r²SCAN with HSE06 band edges gives O on N's site in Zr3O3N2 [Cmcm] (in the growth that favours it most) (remark: further charges may be stable) a formation energy at the VBM for charge state +1 of -2.49 eV.